Computed values

The reaction Si-Si + HCl → Si-Cl + H-Si of one molecule with one Si-Si bond in amorphous SiOₓ with x = 1.5 (modelled as Si44O66) (at one 2.42 Å bond picked for a low product, with the attacked Si bonded to 2 O and 2 Si, and the leaving Si to 2 O and 2 Si at angles of 102°, 111° and 117° to the bond, in the product) was studied in r²SCAN+rVV10 (remark: the glass is a bond-switching model), where its r(Si_attacked···Si_leaving) equals 4.32 angstrom, its interatomic distance from the attacked Si center to the Cl of the reacting molecule equals 2.05 angstrom, its separation of the migrating hydrogen from the molecule-derived chlorine equals 4.76 angstrom and its distance d(Si–H) between the leaving and transferred atoms equals 1.49 angstrom.
Within PBEsol on HSE06 geometries, an O vacancy (charge +2; 1.5 Å into the amorphous HfO2 from the SiO2/HfO2 interface nearest the channel's upper face; nearest its centre are Hf at 2.1 Å, O at 2.1 Å and Hf at 2.2 Å) in a stack of HfO₂-on-SiO₂ dielectric stack on the (110) surface of silicon (remark: atoms' shifts narrowly missed their lab check; one small model of the interface) is found to have an initial-state Hf 4f binding energy shift due to the defect, for a single atom 2.1 Å from the defect centre of 0.67 eV, an initial-state O 1s binding energy shift due to the defect, for a single atom 2.1 Å from the defect centre of 1.34 eV, an initial-state Hf 4f binding energy shift due to the defect, for a single atom 2.2 Å from the defect centre of 1.01 eV, an initial-state Hf 4f binding energy shift due to the defect, for a single atom 2.4 Å from the defect centre of 0.28 eV, a defect-induced initial-state O 1s binding-energy shift for one atom 2.4 Å from the defect center (lower-valued of 2 site types at that distance) of 0.41 eV and a defect-induced ΔE_B(O 1s) (initial state, one atom 2.4 Å from the defect center, higher of 2 distinct values there) of 0.64 eV.
Within DFT (r2SCAN), nickel diffusion by exchange with a vacancy in orthorhombic titanium disilicide (TiSi₂) [Cmcm] (on Ti's site, paired with a vacancy of Ti, axes a < c < b, rich limits set by the pure elements or spontaneous vacancies, ignoring other compounds) (remark: this method missed its lab check; diffusion in real samples may be far faster) is found to have an activation energy of diffusion with equilibrium vacancies, Ti-rich of 6.42 eV and an activation energy of diffusion with equilibrium vacancies, Si-rich of 5.01 eV.
Within ωB97M-V/SMD//B3LYP-D4, the Si–Cl bond-breaking reaction in water between HF and the Si(SiH₃)₃–Cl cluster model of halogen-etched Si (6 further explicit waters, etchant at 1 mol/L, associative path) (remark: this method missed its lab check; rough, as its top isn't a saddle) is found to have a ΔG‡(25 °C, largest rise from reactants or any earlier minimum) of 30.8 kJ/mol, a log10(k_Eyring/s⁻¹) per bond at 25 °C with 1 mol/L etchant of 7.4 and a log_10 of the second-order transition-state theory rate constant per bond in M⁻¹ s⁻¹ (25 °C, dilute limit) of 7.4.
Within hybrid DFT (HSE06), the tungsten-tin pair (W(Hf)–Sn(Hf)) in baddeleyite-type hafnium oxide (charge +1, spin 1/2, about C1 symmetry, nucleus: O with 1 W at 1.97 Å and 2 Hf at 2.10 to 2.17 Å, 1.97 Å from the atom with the most spin) is found to have an isotropic ¹⁷O hyperfine constant A_iso of 0.26 MHz, an electron–nuclear dipolar coupling constant T for ¹⁷O (A∥ = A_iso + 2T) of -5.71 MHz, an eQV_zz/h at the ¹⁷O nucleus of -2.98 MHz, an asymmetry parameter η of 0.52, a net spin within the atom's Voronoi cell of 0.037 electrons and a PAW-sphere p spin population of the atom of 0.012 electrons.
the surface reaction SiI₃OCH₃* → CH₃O* + SiI₃* on the Si termination of HfSi(210) indexed with b < c < a was studied in RPBE//rev-vdW-DF2 (remark: the path may rise further; it probably has a faster way to split; only an estimate, as no saddle converged), where its transition-state level on the energy profile, with the gas-phase reactant as zero equals -0.85 eV.
Within RPBE, Mg_5/W₂N(001), tetragonal β-Mo₂N prototype, unterminated (lowest form found, unreacted with the surface) (remark: the same calculation in r2SCAN+rVV10 missed its lab check; a larger cell may hold a lower, longer shape; the surface is metastable, as it has a lower form) is found to have a −E_form per atom of the adsorbed cluster, relative to isolated adatoms (positive = stable) of 0.31 eV, a single-atom removal energy, referenced to an isolated adatom on the surface of 0.30 eV, an excess energy per atom relative to the bulk metal of -0.40 eV, a mean adsorption energy per atom relative to free atoms (positive = exothermic) of 1.74 eV and an E_frag (3 + 2 atoms, fragments adsorbed) of 0.63 eV.
Within hybrid DFT (HSE06), Ti on Si's site next to interstitial F in 4H-SiC [P63mc] (4H polytype, charge 0, spin 1/2, on the quasi-cubic site of Si, about Cs symmetry, nucleus: C with 4 Si at 1.86 to 1.89 Å, 3.89 Å from the atom with the most spin, mean of 2 alike) (remark: this charge is never the stable one) is found to have a carbon-13 contact hyperfine coupling of 11.6 MHz, a ¹³C anisotropic hyperfine parameter b (A∥ = a + 2b) of 0.93 MHz, a net spin within the atom's Voronoi cell of 0.009 electrons, a local s-channel spin population (PAW-sphere projection) of 0.002 electrons and a PAW-sphere p spin population of the atom of 0.004 electrons.
Within r²SCAN+rVV10, a Ti atom (in C9H21O3Ti; bonded to 3 O, and to 2 O of the surface) of reacted Ti(OiPr)4 (split into C9H21O3Ti (on Mo and O) and C3H7O (on Mo)) on O(2×1)/Mo(110) with threefold-hollow adsorption at θ_O = 0.5 (coverage 0.55 per nm²) (remark: other products may be lower) is found to have a shortest Ti-O bond distance of 1.77 angstrom, a d_max(Ti–O) of 1.98 angstrom, a smallest r(Ti–O) to a substrate atom of 2.00 angstrom, a longest Ti–O bond length to the surface of 2.07 angstrom and a height along the surface normal, measured from the adsorbate-free slab's topmost heavy atom of 1.5 angstrom.
The germanium-fluorine pair (Ge(Si)–F(O)) in quartz (silica) [P3₂21] (in its lowest form at each charge) was studied in DD-r²SCAN (remark: its two charges lie on unlike sites or axes; not checked against measurements), where its acceptor ionization energy (0/-1) equals 6.55 eV, its dε(0/-1)/dP, referenced to the VBM equals -98 meV/GPa and its pressure derivative of the (0/-1) level depth below the conduction-band minimum equals 227 meV/GPa.
Within RPBE//r²SCAN+rVV10, the reaction B(C2H5)3(g) + H* → B(C2H5)2* + C2H6(g) (exchange with a surface group; the molecule's C atom bonds to the surface group's H atom, and the rest of the molecule stays on the surface) at a surface Ga atom on GaN(0001) with adsorbed H (H on three top atoms in four, 1.05 nm² cell) (remark: not checked against measurements; a lower path may exist) is found to have an activation energy with respect to the adsorbed reactant of 1.81 eV, an E_TS − E(separated reactants) of 2.27 eV, a reverse activation barrier measured from the adsorbed final state of 1.24 eV and a max(E_j − E_i) over all states i and later states j of the reaction path, including the desorbed state of 2.27 eV.
the Rh(acac)3/Al(C₂H₅)₃ thermal ALD process for RhAl on Al/Rh-terminated RhAl(110) (doses: 10 Pa for 2 s then 100 Pa for 10 s, with 5 s purges, acac: acetylacetonate) was studied in a mean-field microkinetic model on optB88-vdW//rev-vdW-DF2 (worse than guessing on published processes) (remark: this model missed its lab check; the model has no sink for the precursor's carbon, so any that stays limits growth; no growth of RhAl, with solid Al2O3 favoured; that may be false, as this functional puts deposition too far uphill), where its net GPC (Al, 400 °C) equals 0.031 atoms/nm².
the elementary step Ta(CH₃)₃Cl₂* ⟶ Ta(CH₃)₂Cl₂* + CH₃* on Al₃Ta(110) (Al termination) precovered with 3.6 CH₃CH(CH₂)CH₃/nm² (1.4 nm² cell) was studied in RPBE//rev-vdW-DF2 (remark: it binds differently on the clean surface; DFT didn't follow the whole path; the clean surface's value is doubtful), where its coverage-induced shift of the transition-state energy from its clean-surface value, both relative to the gas phase equals 1.42 eV.
V_O near the orthorhombic Hf₀.₅Zr₀.₅O₂(100)/amorphous Al₂O₃ interface (1.0 Å into the amorphous Al2O3 from interface 2, at a site bonded to 2 Al + 1 Zr) was studied in hybrid DFT (HSE06) (remark: one site in one model; a lower structure may be missing; this method missed its lab check), where its Franck–Condon level for the +2 → +1 charge change, measured up from the VBM of orthorhombic Hf₀.₅Zr₀.₅O₂ equals 4.89 eV, its E(q = +1, geometry of q = +2) − E(q = +1, relaxed geometry) equals 1.51 eV, its Franck–Condon level for the +1 → +2 charge change, measured up from the VBM of orthorhombic Hf₀.₅Zr₀.₅O₂ equals 1.77 eV, its E(q = +2, geometry of q = +1) − E(q = +2, relaxed geometry) equals 1.61 eV and its configuration coordinate displacement ΔQ for the +2/+1 transition equals 3.7 amu^½ Å.
Within PBE0-D3(BJ) on r²SCAN+rVV10 geometries, the reaction Sn-O + H2 → Sn-H + H-O of one molecule with one Sn-O bond in SnO₂ in the amorphous state (at one 1.93 Å bond picked for a low transition state and for a low product, with the attacked Sn bonded to 5 O, and the leaving O to 2 Sn at an angle of 128° to the bond) (remark: a learned potential made the glass; reducing the cations instead may be far more favourable; the attacked bond doesn't fully break) is found to have a calculated zone-centre energy gap of the cell at the reaction's saddle point of 2.84 eV and a calculated product-state energy gap of the cell at the Gamma point of 2.88 eV.
Within rev-vdW-DF2, metal–ligand bond scission on Ir(211) (Ir(cyclo[C(CHCH₃)CHCHCHCH])(cod)* → Ir(cod)* + cyclo[C(CHCH₃)CHCHCHCH]*) (cod: 1,5-cyclooctadiene) (remark: this method puts whole depositions too far uphill; an adsorbate's ring lies on the surface, and has nearly left its metal) is found to have a reaction energy with each species adsorbed separately of -1.09 eV.
An F atom (bonded to Si of the surface; F-surface Si 1.58 Å; one of 2 alike) of the adsorbed product of the step WF5* → WF4* + F* (earlier: WF6 dissociates at its bond to F) on β-Si₃N₄ (0001) surface without adsorbates (coverage 0.67 per nm²) was studied in HSE06 ΔSCF on r²SCAN+rVV10 geometries (remark: not checked against measurements; the surface is metastable, as it has a lower form; the product may have lower forms), where its chemical shift ΔE_b of the fluorine 1s binding energy relative to fluorine bonded to tungsten in WF₆ vapour equals -1.95 eV.
the loss of H⁺ from the neutral complex [Ag(C₂HO₄)(H₂O)₂] to give [Ag(C₂O₄)(H₂O)₂]⁻ in water (ligand, in any protonation state: oxalate) was studied in PBE0-D3(BJ)/SMD//B3LYP-D4 with 12 explicit outer waters (remark: the same calculation in ωB97M-V/SMD missed its lab check; the method's mean absolute error on like measurements is 2.2 log units), where its dissociation constant (pKa, 25 °C) equals 1.5.
Within DFT (r2SCAN), F trapped at a vacancy of N in VN [P-6m2] (remark: not checked against measurements) is found to have a common logarithm of the vacancy content per matrix atom that puts half of the F in F–vacancy complexes at 100 °C of -77.0, a common logarithm of the vacancy content per matrix atom that puts half of the F in F–vacancy complexes at 400 °C of -43.0 and a common logarithm of the vacancy content per matrix atom that puts half of the F in F–vacancy complexes at 800 °C of -27.3.
Within hybrid DFT (HSE06), interstitial Co in diamond-cubic Ge [Fd-3m] (charge +1, 2 unpaired electrons) is found to have a direction-independent on-site spring constant k of cobalt of 3.4 eV/Å².
Germanium diffusion by exchange with a vacancy in hexagonal niobium nitride (NbN) [P6̄m2] (on N's site, paired with a vacancy of N) was studied in PBEsol on r²SCAN geometries (remark: the same calculation in r2SCAN missed its lab check; a structure wasn't relaxed in its final electronic state), where its activation energy of diffusion at a fixed vacancy concentration equals 3.21 eV.
the transition state for the gas-phase protolysis reaction SiCl(CH₃)₂(OCH₃) + CH₃OH → SiCl(CH₃)(OCH₃)₂ + CH₄ (singlet path) was studied in ωB97X-D3(BJ), where its length of the forming H–C bond equals 1.48 angstrom and its Mayer bond order (MBO) of the H–C bond being formed equals 0.34.
near-interfacial O_i defect in an a-Al₂O₃/a-In₃GaZn₂O₈ stack (2.3 Å into the amorphous Al2O3 from interface 1, bonded to 2 O at charge +2, bonded to 1 Al + 1 In + 1 Zn at charge -2) was studied in TASK (remark: one site in one model; one charge is only metastable; the glass itself may hold the carrier; not converged with the cell's size; its depth differs with its charge; the same calculation in HSE06 missed its lab check), where its (+2/+1) charge transition level above the VBM of amorphous In₃GaZn₂O₈ equals -0.22 eV.
Within DD-PBE0 on HSE06 geometries, the chromium-zinc pair (Crᵢ–Zn(Si)) in diamond cubic silicon [Fd3̄m] (charge -1, spin 5/2, about C3v symmetry, nucleus: Cr with 1 Zn at 2.48 Å and 9 Si at 2.51 to 2.78 Å, part of the defect and with the most spin) (remark: transition-metal guests' couplings missed their lab check; the orbital term is left out, and may be large) is found to have a ⁵³Cr isotropic HFCC a_iso of 13.1 MHz and an anisotropic hyperfine constant b of ⁵³Cr (A∥ = a + 2b) of 0.22 MHz.
Within HSE06-D3(BJ)//r²SCAN+rVV10, the etch step (*NH)2(*O)Si(OH) + H2O(g) + H2O(g) → (*NH)2Si(OH)2 + *OH + H2O(g) (H2O breaking the Si-O back bond, with a second H2O as the proton's relay) on amorphous Si2N2O with 1.7 NH2, 3.4 OH and 3.4 NH per nm² (at the Si that starts bonded to O at 1.62, O at 1.66, N at 1.70 and N at 1.73 Å, whose 1.66 Å bond breaks, 1.18 nm² cell) (remark: its edge-sharing tetrahedra may be unusually reactive; one patch of a glass that a learned potential made; one site of one small amorphous model; the surface is metastable, as it has a lower form) is found to have a calculated band gap E_g of the thin slab after reaction (surface states included, any gas-phase product removed) of 5.18 eV, a top of the slab's occupied states relative to vacuum at the end of the step, with any evolved gas removed of -6.61 eV and a lowest unoccupied orbital energy ε_LUMO of the slab relative to E_vac (post-step, any volatile product removed) of -1.43 eV.
Within harmonic transition-state theory on optB88-vdW//rev-vdW-DF2, SiH₃Cl(ads) → SiH₃(ads) + Cl(ads) on MoSi₂(112) (tetragonal, Si termination, I precoverage 5.6 nm⁻²) (1.24 nm² cell) (remark: the same calculation in rev-vdW-DF2 missed its lab check on clean surfaces' barriers; the barrier may be too high, as the path starts above the reactants' lowest state; the surface itself rearranges; the layer rearranges into a higher form than its reference, and a lower one may exist; the search may have missed a lower arrangement of the layer) is found to have a base-10 logarithm of the reaction probability per incident gas molecule at 300 °C, if not blocked by the layer of -14.8.
sphalerite-structure Al₀.₇₅Sc₀.₂₅N:(Mg,Zr) with 8.33 at.% Mg and 8.33 at.% Zr relative to all cations (stress-free, one quasi-random Al28Sc12Zr4Mg4N48 cell) was studied in HSE06 on r²SCAN+rVV10 geometries (remark: this method missed its lab check), where its calculated band gap (counting any defect levels) equals 3.26 eV.
Nd/Al co-doped BaTiO₃ perovskite (4 Nd replacing Ba and 4 Al replacing Ti per 8 f.u.) (one quasi-random cell, stress-free, space group Cc, pseudocubic axes a ≤ b ≤ c, single domain at 0 K and fixed strain) was studied in DFT (PBEsol) (remark: the same calculation in r2SCAN+rVV10 missed its lab check), where its mean static relative permittivity equals 62.3, its a-axis static dielectric constant equals 57.3, its b-axis static dielectric constant equals 57.3 and its total (ionic + electronic) dielectric constant in the c direction equals 72.2.
an individual W adatom at the Mg(0001) B-step with triangular microfacets was studied in transition-state theory on PBEsol with r²SCAN+rVV10's prefactor (remark: the same calculation in r2SCAN+rVV10 missed its lab check on barriers; the adatom is metastable, as it's lower once it enters or rearranges the surface; functionals disagree on its spin; the prefactor is assumed, and may be tenfold off; only a scale, as the barrier is under 3 kT), where its step-edge exchange rate per path for adatom descent at 25 °C equals 5.4e+11 s⁻¹, its step-edge exchange rate per path for adatom descent at 100 °C equals 6.3e+11 s⁻¹, its step-edge exchange rate per path for adatom descent at 250 °C equals 7.5e+11 s⁻¹ and its step-edge exchange rate per path for adatom descent at 400 °C equals 8.3e+11 s⁻¹.
Within harmonic transition-state theory on r²SCAN+rVV10//rev-vdW-DF2, the reaction ZrCp2Cl2* + AlCl2* → ZrCp2Cl* + AlCl3* on Al-terminated D023-ZrAl3(110) (remark: the same calculation in rev-vdW-DF2 missed its lab check on barriers; a lower minimum lies just before the saddle) is found to have a log10 of the forward rate constant in s⁻¹ at 200 °C, per site at unit coverages of 13.0, a log10 of the forward rate constant in s⁻¹ at 300 °C, per site at unit coverages of 13.1 and a log10 of the forward rate constant in s⁻¹ at 400 °C, per site at unit coverages of 13.1.
An ordered monolayer of the carboxylic acid C12H22O2 (R-COOH → RCOO* + ½ H2, R = undec-10-enyl) on pristine (100) face of TiN was studied in rev-vdW-DF2 (remark: not checked against measurements; a small difference, which magnifies errors), where its differential reaction energy per molecule from 3.20 to 3.74 molecules/nm² (negative = favorable) equals -3.9 eV and its differential reaction energy per molecule from 3.74 to 4.48 molecules/nm² (negative = favorable) equals -3.2 eV.
Co on Ti's site in anatase TiO2 [I41/amd] (charge -1, spin 2, about Cs symmetry, nucleus: Ti with 6 O at 1.92 to 1.99 Å, 3.7 Å from the atom with the most spin) was studied in hybrid DFT (HSE06) (remark: not checked against measurements), where its ⁴⁷Ti quadrupolar coupling constant equals -3.22 MHz and its asymmetry parameter η equals 0.82.